crystal	space group	method	result
In₃Ga₂P₂Bi₃	C2	PET-MAD-S 1.6 (machine-learned potential)	lowest ω_opt(Γ) (< 0 if imaginary) 44.80 1/cm
RbAgZnS₂	C2/c	r2SCAN	density 4.470 g/cm^3; nearest-neighbor distance averaged over all atoms 2.614 Å; lattice parameter along the a axis 7.901 Å; lattice parameter b 11.12 Å; lattice constant c 6.483 Å; interaxial angle β in the conventional cell 122.7 °